formula, symmetry, case, method, strain energy per atom [meV atom⁻¹], average in-plane stress (tensile positive) [GPa]
CaLaAlO₄, I4mm, "biaxial ε_∥ = +1%, (110) plane", MACE-MPA-0 (machine-learned potential), 2.434, 3.113